First-principles data

Formula, Theory, Remark, Energy of reaction with all species adsorbed separately [eV]
the reaction CoCp(CO)2* → CoCp(CO)* + CO* on Co/Si-terminated CoSi2(110), RPBE//rev-vdW-DF2, this method puts whole depositions too far uphill, -1.46